{"compound": "Sc₂GeS₃", "space_group": "P3̄m1", "method": "DFT (r2SCAN)", "volume [Å³/atom]": 19}
{"compound": "AgGaSiO5", "space_group": "P1", "method": "DFT (r2SCAN)", "volume [Å³/atom]": 16}
{"compound": "BaNiAlSi₂", "space_group": "R3m", "method": "DFT (r2SCAN)", "energy of formation [eV/atom]": -0.5}
{"compound": "TiCu₂Au", "space_group": "Pmmn", "system": "(010) face", "method": "DFT (r2SCAN)", "surface energy [J/m2]": 1.7}
{"compound": "La₂Re₃O₉", "space_group": "I23", "method": "hybrid DFT (HSE06)", "net moment [μB/atom]": 0.0}
{"compound": "Fe₃OsO₇", "space_group": "P1̄", "method": "r2SCAN+U", "net moment [μB/atom]": 0.2}
{"compound": "FeTiAsSe₂", "space_group": "P2₁/m", "method": "r2SCAN+rVV10", "volume [Å³/atom]": 19}
{"compound": "Ti₅SiSb₂", "space_group": "Cmcm", "method": "DFT (r2SCAN)", "bulk modulus [GPa]": 123}
{"compound": "NaBa₂B₁₇C", "space_group": "Cm", "system": "(001) face", "method": "DFT (r2SCAN)", "remark": "may be polar", "surface energy [J/m2]": 1.8}
{"compound": "Tl₆IrO₁₂", "space_group": "R3̄", "method": "DFT (r2SCAN)", "density [g/cm³]": 10.38, "energy above competing phases [meV/atom]": 13, "cohesive energy [eV/atom]": 3.60}
{"compound": "BaSe₂S", "space_group": "P4̄2₁m", "method": "AFQMC on cohesion (against r2SCAN+rVV10)", "correction by AFQMC to the cohesive energy [eV per atom]": -0.14}
{"compound": "LaScHfO5", "space_group": "Pbam", "method": "DFT (r2SCAN)", "calculated least direct gap [eV]": 4.37}
{"compound": "CsCl-type HfN", "space_group": "Pm3̄m", "system": "(221) face, differently terminated", "method": "DFT (r2SCAN)", "remark": "perhaps lowered by a distortion", "surface energy [J/m2]": 0.1}
{"compound": "Cs₃Cu₅Mg₃F₂₄", "space_group": "Cm", "method": "r2SCAN+U", "energy of formation [eV/atom]": -2.5}
{"compound": "TiNb2O5", "space_group": "P-1", "method": "r2SCAN+U", "volume [Å³/atom]": 12}
{"compound": "CdIn₂GeAs₄", "space_group": "I4̄2m", "method": "DFT (r2SCAN)", "shear modulus [GPa]": 30, "Young's modulus [GPa]": 76}